OH-terminated α-cristobalite SiO2(101) with 4.9 single Si-OH groups per nm², band of the Al-O stretch of OH bonded to Al and Hf (mixed with the Hf-O stretch of OH bonded to Al and Hf; Hf-O stretch of OH bonded to Hf and Si; one mode per cell) at the reacting site after the step Hf-O-H* + AlMe3 → Hf-O-AlMe2* + CH4 (earlier: HfCl4 binds at O-H and loses Cl as HCl, then H2O replaces the grafted group's Cl with OH, releasing HCl (three times)), lateral cell size 1.6 nm² by DFT (PBEsol) (remark: not checked against measurements; the product may have lower forms; less sure, as it couples to atoms that were held; rough, from few k-points) => in-plane infrared intensity Ix + Iy per cell 20 km/mol